First-principles data

At the r2SCAN level, Pt3La (No. 166) shows an E_f of -1.02 eV per atom.
At the r²SCAN+rVV10 level, Y8Ge3AsTe4 (No. 166) shows an electronic density of states at the Fermi level N(EF) of 0.17 per eV per atom.
At the r²SCAN+rVV10 level, Pa2In2S5 (No. 64) shows a μ0M of 0.11 T and an electron spin polarisation at εF of 100 %.
According to r2SCAN, Sc4Co2RuSn (R-3m) has a Bader volume averaged over Sc sites of 11.1 Å³, a Bader volume averaged over Co sites of 20.5 Å³, a Bader volume averaged over Ru sites of 27.1 Å³ and a Bader volume averaged over Sn sites of 29.9 Å³.